First-principles data

According to GGA-PBE, the zinc-blende gallium antimonide (110) surface (F4̄3m) (film thickness 10.8 Å) (remark: doubtful: it includes the strain energy of another functional's geometry) has an E_surf of 0.48 J/m2.
According to GGA-PBE, the (110) surface of stishovite (silicon dioxide) (film thickness 5.9 Å) (remark: doubtful: it includes the strain energy of another functional's geometry) has an E_surf of 0.77 J/m2. Measurements on SiO2 (amorphous) find a mean surface energy of 0.259 J/m² (296 K, heat of solution).
According to GGA-PBE, the AgCuAl (100) surface (I4mm) (film thickness 14.2 Å) has an E_surf of 1.25 J/m2.
At the MEAM (force field) level, the MgAl (101̄0) surface (R3̄m) (film thickness 3.5 Å) shows an E_surf of 0.60 J/m2.
According to LDA, the (001) surface of CaMoO4 (I41/a) (5.5 Å film) has an E_surf of 0.62 J/m2.
According to PBE+D3(BJ), the 2H-aluminium phosphide (101̄0) surface (film thickness 6.7 Å) (remark: doubtful: it includes the strain energy of another functional's geometry) has an E_surf of 1.01 J/m2.
At the r²SCAN level, the (11-20) surface of θ-TaN (P-6m2) (8.8 Å film) shows an E_surf of 3.46 J/m2.
According to MACE-MPA-0 (machine-learned potential), the silver indium telluride (112̄0) surface (R3̄m) (film thickness 4.2 Å) has an E_surf of 0.10 J/m2.
According to PET-OMat-S (machine-learned potential), the Sn₂GePb (112̄0) surface (P3m1) (film thickness 9.2 Å) has an E_surf of 0.32 J/m2.
At the GGA-PBEsol level, the ScInN₂ (112̄0) surface (R3̄m) (film thickness 8.2 Å) (remark: doubtful: it includes the strain energy of another functional's geometry) shows an E_surf of 2.22 J/m2.
According to GGA-PBE, the (0001) surface of hexagonal WSi2 (P6222) (11.0 Å film) (remark: doubtful: it includes the strain energy of another functional's geometry) has an E_surf of 1.94 J/m2.
At the optB86b-vdW level, the InAl₂N₃ (112̄0) surface (P3m1) (film thickness 9.8 Å) (remark: doubtful: it includes the strain energy of another functional's geometry) shows an E_surf of 1.79 J/m2.
According to GGA-PBE, the nickel trialuminide (010) surface (P2₁/m) (film thickness 8.6 Å) (remark: doubtful: it includes the strain energy of another functional's geometry) has an E_surf of 1.24 J/m2.
At the GGA-PBEsol level, the (010) surface of TiSi (Cmmm) (10.3 Å film) shows an E_surf of 1.40 J/m2.
At the GGA-PBEsol level, the (100) surface of NbPO5 (P4/nmm) (9.7 Å film) shows an E_surf of 1.28 J/m2.
At the LDA level, the AlInGa₄As₆ (010) surface (Cm) (film thickness 6.1 Å) (remark: doubtful: it includes the strain energy of another functional's geometry) shows an E_surf of 0.82 J/m2.